HSE06 run on In3Sb2As (space group I4/mmm), +1.6% uniaxial strain along [110], other dimensions held finished: electronic DOS in a window of about ±0.2 eV centered on the Fermi energy = 0.492 states/eV per atom
r2SCAN-L run on Sn2SSe3 (space group P3m1) finished: electronic DOS in a window of about ±0.2 eV centered on the Fermi energy = 0.373 states/eV per atom
r2SCAN run on CsCd4Bi3 (space group P4/mmm), +2.4% uniaxial strain along [110] finished: electronic DOS in a window of about ±0.2 eV centered on the Fermi energy = 0.112 states/eV per atom, strain energy Es = 1.151 meV per atom, axial stress under uniaxial loading (tensile positive) = 0.501 GPa
rev-vdW-DF2 run on WRe2S6 (space group P-6m2) finished: electronic DOS in a window of about ±0.2 eV centered on the Fermi energy = 0.719 states/eV per atom
r2SCAN run on TiNbO4 (space group I-4m2), +6.75% shear strain between [100] and [001] finished: electronic DOS in a window of about ±0.2 eV centered on the Fermi energy = 0.348 states/eV per atom, spin polarisation in the vicinity of the Fermi level = 77.02 %, maximum site-projected spin moment = 0.527 Bohr magnetons, strain energy Es = 2.693 meV per atom, tangential stress = 1.811 GPa
PBEsol run on Ge3Si6C (space group R3m) finished: electronic DOS in a window of about ±0.2 eV centered on the Fermi energy = 0.095 states/eV per atom
LDA run on Ti3NbAl2 (space group P4/mmm) finished: electronic DOS in a window of about ±0.2 eV centered on the Fermi energy = 0.804 states/eV per atom
HSE06 run on LuRu2GaC (space group Cmcm) finished: electronic DOS in a window of about ±0.2 eV centered on the Fermi energy = 0.339 states/eV per atom
r2SCAN run on RhSn2 (space group I4/mcm), -1% biaxial strain in the (001) plane finished: electronic DOS in a window of about ±0.2 eV centered on the Fermi energy = 0.386 states/eV per atom, mean in-plane stress σ∥ (positive = tensile) = -2.347 GPa
r2SCAN+rVV10 run on TiSnS2Se2 (space group C2/m) finished: electronic DOS in a window of about ±0.2 eV centered on the Fermi energy = 0.185 states/eV per atom, GH = 19.76 GPa, E_VRH = 49.80 GPa, VRH Poisson's ratio = 0.260
PBEsol run on NaCu2LaAs2 (space group P-3m1) finished: electronic DOS in a window of about ±0.2 eV centered on the Fermi energy = 0.115 states/eV per atom
r2SCAN run on Fe3Co3Pt2 (space group Pmm2) finished: electronic DOS in a window of about ±0.2 eV centered on the Fermi energy = 0.788 states/eV per atom, spin polarisation in the vicinity of the Fermi level = -68.74 %, maximum site-projected spin moment = 2.939 Bohr magnetons